Calculated properties

BeRu<sub>2</sub>Si [Fm-3m] was studied in time-dependent r²SCAN, where its main peak of electron energy loss by TDDFT equals 25.6 eV.